formula; symmetry; system; measured; method; result
CoAg; -; (11-20)-oriented film, slab thickness of about 8 Å; -; DFT (PBE); net spin moment 0.84 μB per atom
InAlN2; P3m1, trigonal; -; Al0.5In0.5N (alloy, wurtzite, P63mc): optical gap = 2.56 eV (film, sputtered on sapphire, degenerate n-type 10^20-10^21 cm-3, Burstein-Moss shifted); GW (G0W0 from PBE); calculated Eg 1.51 eV
Zn2PBr; P3m1; sheet, 2 layers; -; PBEsol+D3(BJ); calculated Eg^dir 0.256 eV
cubic diamond (C); -; (111) facet, 16.5-Å-thick slab passivated with hydrogen; -; PBE+D3(BJ); conduction band minimum below the vacuum level 0.82 eV